## Ta<sub>2</sub>C/Ge(110) interface
DFT-r2SCAN results
interface energy: 1.30 J/m²

## Tl/Si(110) interface
DFT-r2SCAN results
interface energy: 0.95 J/m²

## Re/AlGaSb<sub>2</sub>(001) interface
DFT-r2SCAN results
interface energy: 1.35 J/m²

## Ir<sub>2</sub>Si/Si(111) interface, with S segregated at the interface
DFT-r2SCAN results
interface energy: -0.20 J/m²

## Y<sub>5</sub>Si<sub>3</sub>/Si(100) interface, with Ga segregated at the interface
DFT-r2SCAN results
interface energy: 0.22 J/m²

## RhSi on Si(111), with segregated Mg
DFT-r2SCAN results
interface energy: 0.71 J/m²

## Ba/AlP(110) interface
DFT-r2SCAN results
interface energy: -1.23 J/m²

## NbIr3 on InAlAs2(001)
DFT-r2SCAN results
interface energy: 1.23 J/m²

## MgIn/ZnO(0001) interface
DFT-r2SCAN results
interface energy: -3.89 J/m²

## Mg<sub>3</sub>La/4H-SiC(0001) interface
DFT-r2SCAN results
interface energy: 1.08 J/m²

## Pt<sub>3</sub>In/AlN(0001) interface
DFT-r2SCAN results
interface energy: 1.87 J/m²

## LaNi<sub>3</sub>/ZnO(000-1) interface
DFT-r2SCAN results
interface energy: -3.50 J/m²

## AuAl2 on AlSb(001)
DFT-r2SCAN results
interface energy: 0.85 J/m²

## PdPb<sub>2</sub>/InP(110) interface
DFT-r2SCAN results
interface energy: 0.65 J/m²

## ScIr/4H-SiC(0001) interface
DFT-r2SCAN results
interface energy: 1.73 J/m²

## Ca<sub>3</sub>Au/Si(111) interface
DFT-r2SCAN results
interface energy: -0.28 J/m²

## HfNi<sub>2</sub>Ga/4H-SiC(0001) interface
DFT-r2SCAN results
interface energy: 1.43 J/m²

## Ti<sub>3</sub>Sb/Si(100) interface
DFT-r2SCAN results
interface energy: 0.17 J/m²

## MgB<sub>2</sub>/3C-SiC(100) interface
DFT-r2SCAN results
interface energy: 2.42 J/m²

## Sc3Si5 on Si(111), with segregated C
DFT-r2SCAN results
interface energy: 0.89 J/m²

## PdZn/BeTe(001) interface
DFT-r2SCAN results
interface energy: 1.04 J/m²

## Hf<sub>2</sub>Ga/AlN(0001) interface
DFT-r2SCAN results
interface energy: 1.51 J/m²

## LaGa<sub>2</sub>/ZnS(001) interface
DFT-r2SCAN results
interface energy: -0.78 J/m²

## MoRh<sub>3</sub>/InAs(100) interface
DFT-r2SCAN results
interface energy: 0.80 J/m²